Task: estimate the PET-OMat-S (machine-learned potential) result for CoPtCu2 (No. 139) (remark: without LO-TO splitting).
Answer: maximum zone-center phonon frequency (no LO-TO splitting) 235 1/cm

Task: estimate the PET-OMat-S (machine-learned potential) result for a neutral missing aluminum atom in TiCoAl (No. 107) (27-atom cell, μi = μi(pure element)).
Answer: formation energy 2.7 eV

Task: estimate the DFT (PBEsol) result for RhCo4 (No. 166).
Answer: heat of formation 0.1 eV/atom

Q: What does TM give for neutral ruthenium on the rhodium site in RuRh2Ga3 (No. 123) (24-atom cell, μi = μi(pure element)) (remark: doubtful: it includes the strain energy of another functional's geometry)?
A: The formation energy is 0.7 eV.

Q: What does r2SCAN meta-GGA give for a neutral Ge vacancy in Nb5BGe3 (P63/mcm) (36-atom cell)?
A: The average nearest-neighbor outward relaxation at the defect site is -0.034 Å and the maximum host-atom displacement is 0.076 Å.

Q: What does HSE06 hybrid DFT give for Cs4Ca2Cl4IBr3 (No. 38)?
A: The mean shortest distance from Br to any other atom is 2.897 Å.

Q: What does HSE06 hybrid DFT give for Sc substituting for Ca (next to 12 Al, 3 Ba and 1 Ca) in BaCa3Al8 (P3m1) (1 in 9) (remark: doubtful: it includes the strain energy of another functional's geometry)?
A: The substitutional energy is 0.1 eV.

Q: What does r2SCAN meta-GGA give for IrPTe (No. 198)?
A: The heat of formation is -0.6 eV/atom.

Q: What does r2SCAN+SOC give for an yttrium atom occupying a hafnium lattice site in HfTa3C2 (No. 164) (1/6 substitution)?
A: The density of states N(E) averaged over approximately EF ± 0.4 eV is 0.487 states/eV per atom.

Q: What does r2SCAN+D3(BJ) give for a (010) slab of Ba2SnBi2 (No. 71) (film thickness 11.1 Å)?
A: The workfunction is 3.6 eV.

Task: estimate the r2SCAN meta-GGA result for a (110) slab of ZrAgZn2 (No. 225) (film thickness 6.8 Å).
Answer: workfunction 4.3 eV

Task: estimate the r2SCAN meta-GGA result for a (110) slab of LaNiBi (No. 216) (film thickness 4.7 Å).
Answer: electron affinity χ 2.5 eV

Task: estimate the optB86b-vdW result for CuCr2Te4 (I41/amd).
Answer: density of states N(E) averaged over approximately EF ± 0.4 eV 0.314 states/eV per atom, near-EF spin polarization 40.84 % and highest spin magnetic moment among all atomic sites 2.991 μ_B
Experiment gives CuCr2Te4 (spinel, Fd-3m) an ordered moment of 3.1118 μB (for Cr, 4.2 K, B site).

Q: What does r2SCAN meta-GGA give for CmCl3 (No. 176)?
A: The heat of formation is -2.5 eV/atom.

Q: What does vdW-DF2 give for a neutral missing indium atom (site 1 of 5) in In5GaAs6 (No. 156) (36-atom simulation cell)?
A: The theoretical highest occupied to lowest unoccupied eigenvalue gap is 0.000 eV.

Q: What does sX-LDA give for a (110) slab of GaInAs2 (No. 26) (film thickness 10.7 Å)?
A: The theoretical energy gap is 1.1 eV.
In experiments on Ga0.5In0.5As (alloy), the band gap is 0.8 eV (polycrystal, 100 K, direct, n = 5e16 to 2.5e18 cm-3, photoconductivity).

Task: estimate the B1WC result for W2SSe3 (Imm2).
Answer: theoretical widest band gap in the vicinity of the Fermi level 1.758 eV and theoretical highest occupied to lowest unoccupied eigenvalue gap 1.758 eV

Q: What does vdW-DF3-opt2 give for a (010) slab of Al2Si2O7 (No. 12) (film thickness 12.2 Å)?
A: The electron affinity χ is 3.2 eV.

Task: estimate the r2SCAN+rVV10 result for a neutral missing barium atom (13-fold site) in Ba7Al10 (No. 166) (34-atom supercell, Ba-rich conditions).
Answer: formation energy 2.1 eV

Q: What does MACE-MPA-0 (machine-learned potential) give for a neutral missing copper atom (site 4 of 4) in SrCu3 (No. 12) (36-atom supercell, Sr-rich conditions)?
A: The formation energy is 0.7 eV.

Task: estimate the HSE06 hybrid DFT result for the (110) surface of NiZn13 (C2/m) (12.0 Å film).
Answer: theoretical energy gap 0.0 eV

Task: estimate the r2SCAN meta-GGA result for a sheet of Mg2SeI2.
Answer: a-axis lattice constant 4.034 Å and vertical height h between the lowest and highest atoms 6.512 Å

Task: estimate the r2SCAN+SOC result for a (10-10) slab of Hf2As (No. 189) (film thickness 12.5 Å).
Answer: density of states N(E) averaged over approximately EF ± 0.2 eV 0.630 states/eV per atom

Task: estimate the PET-OMAD-S (machine-learned potential) result for Ta3TiSi4 (No. 36).
Answer: volume 15 Å³/atom